| Formula | Case | Method | Remark | Electric quadrupole interaction constant C_Q(⁶⁷Zn) [MHz] |
|---|---|---|---|---|
| gallium zinc oxide (amorphous, 1 Ga per 5 Zn) | Zn atom (bonded to 4 O at 1.96 to 2.15 Å), defect-free, quenched sample 7 | HSE06 on r2SCAN geometries | such values missed their lab check; a learned potential made the glass | -15.9 |